Calculated properties

## TiNiPdSiGe [Imm2]
MS-PBEl results
remark: doubtful: it includes the strain energy of another functional's geometry
ΔH_mix relative to TiNi2SiGe (I4mm) and TiPd2SiGe (I4mm): 21.31 meV/atom